Calculated properties

crystal & theory & ΔE$_{ZPE}$,ads [eV] & adsorbate net charge from Bader charge analysis [e] & work-function difference between the surface with and without the adsorbate, one adsorbate per 1.05 nm² [eV] & largest harmonic frequency of the adsorbed species [1/cm] \\
\hline
CH$_{3}$C(CH$_{2}$)NC(CH$_{3}$)NCCH$_{2}$ adsorbed on δ-Ni$_{2}$Si(100) (b < a < c setting) with Ni termination & rev-vdW-DF2 & 0.06 & -1.06 & -1.13 & 3118 \\